{"compound": "Pd12InSb3", "space_group": "No. 123", "system": "neutral In-on-Pd antisite (InPd) (site 3 of 5), 32-atom cell", "method": "r2SCAN", "density of states within about 0.4 eV of the Fermi level [states/eV per atom]": 0.502}
{"compound": "Co3GaAl2", "space_group": "No. 123", "method": "r²SCAN+rVV10", "density of states within about 0.4 eV of the Fermi level [states/eV per atom]": 0.500}
{"compound": "PbPdO2", "space_group": "No. 74", "system": "neutral Pb-on-Pd antisite (PbPd), 32-atom cell", "method": "PBEsol", "remark": "doubtful: the average over energy may be far from the value at the Fermi level itself, and can even change the other way", "density of states within about 0.4 eV of the Fermi level [states/eV per atom]": 0.099}
{"compound": "UNi2P2", "space_group": "I4/mmm", "system": "Pd substituting for Ni, 1 in 10", "method": "r2SCAN", "density of states within about 0.4 eV of the Fermi level [states/eV per atom]": 0.763, "spin polarisation near the Fermi level [%]": 36.47, "net spin moment of the cell [μB]": 12.38, "largest spin moment on one atom [μB]": 2.148}
{"compound": "MnIr2Al3", "space_group": "No. 123", "system": "Hg on the Al site (HgAl) (8-fold site), 1 in 12", "method": "PBEsol", "density of states within about 0.4 eV of the Fermi level [states/eV per atom]": 0.464, "spin polarisation near the Fermi level [%]": -52.26, "net spin moment of the cell [μB]": 6.824, "largest spin moment on one atom [μB]": 1.775}
{"compound": "Nb2GaC MAX phase", "space_group": "P63/mmc", "system": "Zr substituting for Nb, 1 in 16", "method": "BEEF-vdW", "density of states within about 0.4 eV of the Fermi level [states/eV per atom]": 0.409}
{"compound": "Sr3MgP", "space_group": "No. 221", "system": "neutral Mg vacancy defect (VMg), 40-atom cell", "method": "HISS", "density of states within about 0.4 eV of the Fermi level [states/eV per atom]": 0.693}
{"compound": "HgSb2", "space_group": "No. 164", "system": "Bi on the Sb site (BiSb), 16.7% Bi", "method": "HSE06", "density of states within about 0.4 eV of the Fermi level [states/eV per atom]": 0.297}
{"compound": "Mo2Si5C7", "space_group": "No. 160", "method": "LDA", "density of states within about 0.4 eV of the Fermi level [states/eV per atom]": 0.270}
{"compound": "gamma′-Ni3Al", "system": "neutral Ni vacancy defect (VNi), 32-atom cell", "method": "r2SCAN", "density of states within about 0.4 eV of the Fermi level [states/eV per atom]": 0.691, "spin polarisation near the Fermi level [%]": -46.56, "net spin moment of the cell [μB]": 6.477, "largest spin moment on one atom [μB]": 0.418}
{"compound": "LaSc2O4", "space_group": "No. 227", "method": "HSE12s", "density of states within about 0.4 eV of the Fermi level [states/eV per atom]": 0.325}
{"compound": "HfTa3C4", "space_group": "No. 65", "system": "neutral Ta-on-Hf antisite (TaHf), 32-atom cell", "method": "PBEsol", "density of states within about 0.4 eV of the Fermi level [states/eV per atom]": 0.299}
{"compound": "WTiMo2S8", "space_group": "No. 25", "system": "neutral interstitial Mo (Mo_i), 24-atom cell", "method": "HSE06+D3(BJ)", "remark": "doubtful: the cells may differ in a second way, such as a distortion that only some of them made, so their differences needn't come from the stated change", "density of states within about 0.4 eV of the Fermi level [states/eV per atom]": 0.174}
{"compound": "Sr2Zn4InAl3", "space_group": "No. 21", "method": "PBEsol", "density of states within about 0.4 eV of the Fermi level [states/eV per atom]": 0.376}
{"compound": "Fe6Si", "space_group": "R-3m", "system": "Co substituting for Fe (next to 8 Fe), 1 in 24", "method": "PBEsol", "density of states within about 0.4 eV of the Fermi level [states/eV per atom]": 0.908, "spin polarisation near the Fermi level [%]": 16.19, "net spin moment of the cell [μB]": 47.72, "largest spin moment on one atom [μB]": 2.368}
{"compound": "Ti5Al2C2N", "space_group": "R-3m", "system": "Sn substituting for Ti (next to 3 C), 1 in 20", "method": "HISS", "density of states within about 0.4 eV of the Fermi level [states/eV per atom]": 0.272}
{"compound": "Hf3Ti2Se9Te", "space_group": "No. 156", "system": "neutral Ti vacancy defect (VTi) (next to 6 Se), 45-atom cell", "method": "HSE06+D3(BJ)", "density of states within about 0.4 eV of the Fermi level [states/eV per atom]": 0.150}
{"compound": "MgAuCu2", "space_group": "No. 139", "system": "Pd on the Au site (PdAu), 11.1% Pd", "method": "PBEsol", "density of states within about 0.4 eV of the Fermi level [states/eV per atom]": 0.297}
{"compound": "Y5P4Sb", "space_group": "No. 166", "system": "Si on the P site (SiP) (site 1 of 2), 1 in 12", "method": "BEEF-vdW", "density of states within about 0.4 eV of the Fermi level [states/eV per atom]": 0.219}
{"compound": "Li2CuAs", "space_group": "No. 164", "system": "neutral Li vacancy defect (VLi) (site 2 of 2), 32-atom cell", "method": "OFR2", "density of states within about 0.4 eV of the Fermi level [states/eV per atom]": 0.097}
{"compound": "Nb3B2", "space_group": "No. 127", "system": "Mo on the Nb site (MoNb) (6-fold site), 1 in 18", "method": "mBEEF", "density of states within about 0.4 eV of the Fermi level [states/eV per atom]": 0.288}
{"compound": "Ti2Ge", "space_group": "No. 140", "method": "r²SCAN+SOC", "density of states within about 0.4 eV of the Fermi level [states/eV per atom]": 0.570}
{"compound": "VZn7", "space_group": "No. 225", "system": "neutral Zn-on-vanadium antisite (Zn_V), 32-atom cell", "method": "r2SCAN", "density of states within about 0.4 eV of the Fermi level [states/eV per atom]": 0.381, "spin polarisation near the Fermi level [%]": 4.17, "largest spin moment on one atom [μB]": 1.645}
{"compound": "SrMg2InSn", "space_group": "No. 107", "system": "Na on the Sr site (NaSr), 1 in 9", "method": "AM05", "density of states within about 0.4 eV of the Fermi level [states/eV per atom]": 0.278}